Calculated properties

Q: What does DFT-r2SCAN give for an O atom (neighbours In at 2.09 Å (which has 5 O), In at 2.10 Å (5 O), In at 2.23 Å (6 O); 2.7 Å from the defect) at an O vacancy holding one H (charge +1; as H on metal; the missing O was bonded to 2 In and 1 Ga; nearest metals Ga at 2.0 Å, In at 2.1 Å, In at 2.2 Å, In at 3.4 Å and In at 3.6 Å) in amorphous In-Ga oxide (In:Ga = 2:1) (remark: such values missed their lab check; a learned potential made the glass; includes a lasting rearrangement of the glass)?
A: The electric quadrupole coupling constant C_Q of the O-17 nucleus is 5.26 MHz and the electric-field-gradient (EFG) asymmetry η is 0.74.